{"compound": "AlB2-type TiB2", "space_group": "P6/mmm", "method": "WC", "density of electronic states g(E) within roughly 0.4 eV on either side of the Fermi level [states/eV per atom]": 0.129}
{"compound": "rock-salt ZrN", "method": "r2SCAN meta-GGA", "density of electronic states g(E) within roughly 0.4 eV on either side of the Fermi level [states/eV per atom]": 0.320}